Calculated properties

tetragonal Mg<sub>2</sub>Rh<sub>4</sub>In<sub>2</sub>B (space group I4/mmm) by DFT (r2SCAN) -> average Bader charge of Mg 1.60 e, average Bader charge of Rh -0.96 e, average Bader charge of In 0.41 e, average Bader charge of B -0.18 e
MgNbMn4 (space group F-43m) by DFT (r2SCAN) -> average Bader charge of Mg 1.56 e, average Bader charge of Nb 0.43 e, average Bader charge of Mn -0.50 e
tetragonal V<sub>2</sub>WFe (space group P4/mmm) by DFT (r2SCAN) -> average Bader charge of V 0.77 e, average Bader charge of W -0.82 e, average Bader charge of Fe -0.71 e
rhombohedral SrCu<sub>2</sub>In (space group R-3m) by DFT (r2SCAN) -> average Bader charge of Sr 1.38 e, average Bader charge of Cu -0.53 e, average Bader charge of In -0.32 e
orthorhombic K<sub>2</sub>CrF<sub>5</sub> (space group Pnma) by r²SCAN+U -> average Bader charge of K 0.90 e, average Bader charge of Cr 2.04 e, average Bader charge of F -0.77 e
KMnNpTe3 (space group P21/m) by r²SCAN+rVV10 -> average Bader charge of K 0.81 e, average Bader charge of Mn 0.86 e, average Bader charge of Np 1.66 e, average Bader charge of Te -1.11 e
AgTlPo (space group Pnma) by r²SCAN+rVV10 -> average Bader charge of Ag 0.03 e, average Bader charge of Tl 0.39 e, average Bader charge of Po -0.41 e
PdPtAgB (space group R3m) by DFT (r2SCAN) -> average Bader charge of Pd -0.07 e, average Bader charge of Pt -0.43 e, average Bader charge of Ag 0.08 e, average Bader charge of B 0.42 e
YInGe (space group Cmcm) by DFT (r2SCAN) -> average Bader charge of Y 1.60 e, average Bader charge of In -0.21 e, average Bader charge of Ge -1.39 e
tetragonal Sc<sub>2</sub>TaPd<sub>9</sub> (space group P4/mmm) by DFT (r2SCAN) -> average Bader charge of Sc 1.66 e, average Bader charge of Ta 1.62 e, average Bader charge of Pd -0.55 e
LaPdGa (space group P-62m) by DFT (r2SCAN) -> average Bader charge of La 1.41 e, average Bader charge of Pd -1.17 e, average Bader charge of Ga -0.24 e
cubic strontium zirconate by DFT (r2SCAN) -> average Bader charge of Sr 1.65 e, average Bader charge of Zr 2.65 e, average Bader charge of O -1.43 e
rhombohedral Ti<sub>4</sub>C<sub>3</sub>P (space group R-3m) by DFT (r2SCAN) -> average Bader charge of Ti 1.72 e, average Bader charge of C -1.87 e, average Bader charge of P -1.28 e
triclinic Rb<sub>2</sub>Au<sub>2</sub>SnS<sub>4</sub> (space group P-1) by r²SCAN+rVV10 -> average Bader charge of Rb 0.83 e, average Bader charge of Au 0.03 e, average Bader charge of Sn 1.58 e, average Bader charge of S -0.83 e
monoclinic Tl<sub>2</sub>CeSnTe<sub>4</sub> (space group P2/m) by r²SCAN+rVV10 -> average Bader charge of Tl 0.46 e, average Bader charge of Ce 1.67 e, average Bader charge of Sn 0.77 e, average Bader charge of Te -0.84 e
monoclinic V<sub>4</sub>Co<sub>2</sub>Ir<sub>3</sub> (space group C2/m) by DFT (r2SCAN) -> average Bader charge of V 1.10 e, average Bader charge of Co -0.22 e, average Bader charge of Ir -1.32 e